the aqueous conversion of [Sc(C6H5O7)(H2O)4] (distorted pentagonal bipyramidal, singlet, ligand bound by 1 alcohol O and 2 carboxyl O, protonated at carboxyl O) to [Sc(C6H5O7)(H2O)3] (octahedral, singlet, ligand bound by 1 alcohol O and 2 carboxyl O, protonated at carboxyl O), balanced by liquid water; ligand, in any protonation state: citrate by LC-ωPBE-D3(BJ)/SMD//B3LYP-D4 with no outer waters (remark: not checked against measurements) → Gibbs energy change under standard-state conditions at 25 °C -5.9 kJ/mol
aqueous conversion of [V(C2H5O7P2)(OH)(H2O)3]⁻ (octahedral, triplet, ligand bound by 2 phosphoryl O, protonated at alcohol O and phosphoryl O) to [V(C2H6O7P2)(OH)2(H2O)2]⁻ (octahedral, triplet, ligand bound by 2 phosphoryl O, protonated at alcohol O and phosphoryl O ×2), balanced by liquid water; ligand, in any protonation state: 1-hydroxyethane-1,1-diphosphonate by PBE0-D3(BJ)/SMD//B3LYP-D4 with no outer waters (remark: not checked against measurements) → Gibbs energy change under standard-state conditions at 25 °C 3.3 kJ/mol
aqueous conversion of [Cr(C2H4NO2)(OH)(H2O)3]⁺ (octahedral, quartet, ligand bound by 1 amine N and 1 carboxyl O) to [Cr(C2H5NO2)(OH)2(H2O)3]⁺ (octahedral, quartet, ligand bound by 1 carboxyl O, protonated at amine N), balanced by liquid water; ligand, in any protonation state: glycinate by r²SCAN-D4/SMD//B3LYP-D4 with no outer waters (remark: not checked against measurements) → Gibbs energy change under standard-state conditions at 25 °C 21.7 kJ/mol
the aqueous conversion of [MoO3(HPO4)]²⁻ (tetrahedral, singlet, ligand bound by 1 phosphoryl O, protonated at phosphoryl O) to [MoO2(PO4)(OH)(H2O)]²⁻ (octahedral, singlet, ligand bound by 2 phosphoryl O), balanced by liquid water; ligand, in any protonation state: phosphate by r²SCAN-D4/SMD//B3LYP-D4 with no outer waters (remark: not checked against measurements) → Gibbs energy change under standard-state conditions at 25 °C 8.6 kJ/mol